First-principles data

Calculations on EtOH adsorbed on bare α-Al2O3(1-102) (coverage 0.82 per nm², intact) with r2SCAN+rVV10 yield a shortest bond from adsorbate O to surface Al of 1.91 Å, a shortest hydrogen bond (O-H···O, from the adsorbate's H to the acceptor) of 1.59 Å, a largest change in O-H bond length on adsorption of 0.067 Å and a largest change in C-O bond length on adsorption of 0.014 Å.